{"compound": "Ge3La2NaPdRh3", "space_group": "P-4m2", "method": "r2SCAN", "shear modulus [GPa]": 32, "Young's modulus [GPa]": 87}